First-principles data

Within binary-encounter-Bethe (BEB) theory on Hartree-Fock orbitals with an ωB97M-V threshold, gaseous ReO2Me (name: methyldioxorhenium) (remark: not checked against measurements; Hartree-Fock's electronic state may differ from DFT's) is found to have a total electron impact ionisation cross-section at 10 eV of 0.0817 Å², a total electron impact ionisation cross-section at 12 eV of 0.345 Å², a total electron impact ionisation cross-section at 15 eV of 0.944 Å², a total electron impact ionisation cross-section at 20 eV of 2.82 Å², a total electron impact ionisation cross-section at 30 eV of 5.87 Å² and a total electron impact ionisation cross-section at 50 eV of 8.65 Å².
Within binary-encounter-Bethe (BEB) theory on Hartree-Fock orbitals with an ωB97M-V threshold, gaseous TaO2 (name: tantalum dioxide) (remark: not checked against measurements; Hartree-Fock's electronic state may differ from DFT's) is found to have a total electron impact ionisation cross-section at 10 eV of 0.162 Å², a total electron impact ionisation cross-section at 12 eV of 0.411 Å², a total electron impact ionisation cross-section at 15 eV of 1.17 Å², a total electron impact ionisation cross-section at 20 eV of 2.84 Å², a total electron impact ionisation cross-section at 30 eV of 4.95 Å² and a total electron impact ionisation cross-section at 50 eV of 6.68 Å².
Within binary-encounter-Bethe (BEB) theory on Hartree-Fock orbitals with an ωB97M-V threshold, gaseous TaCl4(dmp) (name: tetrachloro(3-dimethylaminopropyl)tantalum) (remark: not checked against measurements; Hartree-Fock's electronic state may differ from DFT's) is found to have a total electron impact ionisation cross-section at 10 eV of 0.0802 Å², a total electron impact ionisation cross-section at 12 eV of 0.442 Å², a total electron impact ionisation cross-section at 15 eV of 3.03 Å², a total electron impact ionisation cross-section at 20 eV of 9.95 Å², a total electron impact ionisation cross-section at 30 eV of 19.9 Å² and a total electron impact ionisation cross-section at 50 eV of 28.4 Å².
Within binary-encounter-Bethe (BEB) theory on Hartree-Fock orbitals with an ωB97M-V threshold, gaseous TiCl2I (name: dichloroiodotitanium) (remark: not checked against measurements; its ionization threshold is unsure; Hartree-Fock's electronic state may differ from DFT's) is found to have a total electron impact ionisation cross-section at 10 eV of 0.207 Å², a total electron impact ionisation cross-section at 12 eV of 0.903 Å², a total electron impact ionisation cross-section at 15 eV of 2.92 Å², a total electron impact ionisation cross-section at 20 eV of 6.64 Å², a total electron impact ionisation cross-section at 30 eV of 10.9 Å² and a total electron impact ionisation cross-section at 50 eV of 13.9 Å².
gaseous B(SH) (name: (sulfanyl)boron) was studied in binary-encounter-Bethe (BEB) theory on Hartree-Fock orbitals with an ωB97M-V threshold (remark: not checked against measurements), where its total electron impact ionisation cross-section at 10 eV equals 0.134 Å², its total electron impact ionisation cross-section at 12 eV equals 0.572 Å², its total electron impact ionisation cross-section at 15 eV equals 1.45 Å², its total electron impact ionisation cross-section at 20 eV equals 2.94 Å², its total electron impact ionisation cross-section at 30 eV equals 4.76 Å² and its total electron impact ionisation cross-section at 50 eV equals 5.97 Å².
gaseous Ru(allyl)Cl(CO)3 (name: (allyl)tricarbonylchlororuthenium) was studied in binary-encounter-Bethe (BEB) theory on Hartree-Fock orbitals with an ωB97M-V threshold (remark: not checked against measurements; Hartree-Fock's electronic state may differ from DFT's), where its total electron impact ionisation cross-section at 10 eV equals 0.117 Å², its total electron impact ionisation cross-section at 12 eV equals 0.865 Å², its total electron impact ionisation cross-section at 15 eV equals 2.85 Å², its total electron impact ionisation cross-section at 20 eV equals 6.67 Å², its total electron impact ionisation cross-section at 30 eV equals 13.6 Å² and its total electron impact ionisation cross-section at 50 eV equals 20.0 Å².
Within binary-encounter-Bethe (BEB) theory on Hartree-Fock orbitals with an ωB97M-V threshold, gaseous Si(NHtBu)2 (name: bis(tert-butylamido)silicon) (remark: not checked against measurements) is found to have a total electron impact ionisation cross-section at 10 eV of 0.635 Å², a total electron impact ionisation cross-section at 12 eV of 1.54 Å², a total electron impact ionisation cross-section at 15 eV of 3.83 Å², a total electron impact ionisation cross-section at 20 eV of 9.97 Å², a total electron impact ionisation cross-section at 30 eV of 19.2 Å² and a total electron impact ionisation cross-section at 50 eV of 27.0 Å².
gaseous V(OH)3 (name: trihydroxovanadium) was studied in binary-encounter-Bethe (BEB) theory on Hartree-Fock orbitals with an ωB97M-V threshold (remark: not checked against measurements; Hartree-Fock's electronic state may differ from DFT's), where its total electron impact ionisation cross-section at 10 eV equals 0.0685 Å², its total electron impact ionisation cross-section at 12 eV equals 0.168 Å², its total electron impact ionisation cross-section at 15 eV equals 0.679 Å², its total electron impact ionisation cross-section at 20 eV equals 2.27 Å², its total electron impact ionisation cross-section at 30 eV equals 4.88 Å² and its total electron impact ionisation cross-section at 50 eV equals 7.38 Å².